{"formula": "Zr2Al5Si", "sg": "P-4m2", "case": "spin-orbit: if heavy", "xc": "phonons alone in r²SCAN, at 300 K", "phonon-limited resistivity at 300 K [μΩ cm]": 15.18, "mean free path of electrons at 300 K in r2SCAN, with any correction for spin-orbit coupling [nm]": 18.9}
{"formula": "CdZnSiSe4", "sg": "I-4", "xc": "r2SCAN", "calculated band gap [eV]": 2.2}
{"formula": "BiNbOF6", "sg": "Aem2", "xc": "r²SCANh", "volume [Å³/atom]": 16}
{"formula": "NiBe6", "sg": "R-3", "xc": "r2SCAN", "formation energy [eV/atom]": -0.1}
{"formula": "PbLa2GeMo2O12", "sg": "C2/c", "case": "temperature: 300", "xc": "Boltzmann equation in PET-MAD, on a structure that the potential relaxed and DFT didn't", "share of the lattice thermal conductivity that is tunnelling between modes at 300 K by the Boltzmann equation in a learned potential [%]": 52.26, "share of the heat-carrying phonons' scattering that is by four-phonon collisions at 300 K by the Boltzmann equation in a learned potential [%]": 14.8, "free path beyond which half of the heat is carried at 300 K by the Boltzmann equation in a learned potential [nm]": 1.7, "lattice thermal conductivity along a at 300 K by the Boltzmann equation in a learned potential [W/(m K)]": 1.02, "lattice thermal conductivity along b at 300 K by the Boltzmann equation in a learned potential [W/(m K)]": 0.94, "lattice thermal conductivity along c at 300 K by the Boltzmann equation in a learned potential [W/(m K)]": 1.06}
{"formula": "FePt2SbO8", "sg": "Imm2", "xc": "r²SCAN+U", "net magnetic moment [μB/atom]": 0.0}
{"formula": "Sc4SeS3", "sg": "Cmmm", "xc": "r2SCAN", "net magnetic moment [μB/atom]": 0.0}
{"formula": "Tb7P2S6", "sg": "Fm-3m", "xc": "r2SCAN", "volume [Å³/atom]": 23}
{"formula": "WMoO4", "sg": "P21", "xc": "HSE06", "formation energy [eV/atom]": -1.9}
{"formula": "Ca2Pt3O8", "sg": "R-3m", "xc": "DD-r²SCANH with spin-orbit coupling", "excess of the least direct gap over the band gap by DD-r2SCANH [eV]": 0.16}
{"formula": "LiMo2N3", "sg": "P63/mmc", "xc": "r2SCAN", "density [g/cm³]": 6.96, "energy above competing phases [meV/atom]": -101, "cohesive energy [eV/atom]": 5.29, "states at Fermi level [per eV per atom]": 0.21}
{"formula": "MgTi4N4", "sg": "I4/m", "xc": "r2SCAN", "volume [Å³/atom]": 11}
{"formula": "LaMg2VN4", "sg": "P3121", "xc": "DD-RSH-CAM with spin-orbit coupling", "calculated excess of the least direct gap over the band gap by DD-RSH-CAM [eV]": 0.16}
{"formula": "MgZr2H6", "sg": "R-3m", "xc": "PBEsol", "volume [Å³/atom]": 9}
{"formula": "WMoS4", "sg": "P-3m1", "xc": "r²SCAN+rVV10", "formation energy [eV/atom]": -0.9}
{"formula": "KAgSe2", "sg": "P21/c", "xc": "r²SCAN+rVV10", "net magnetic moment [μB/atom]": 0.0}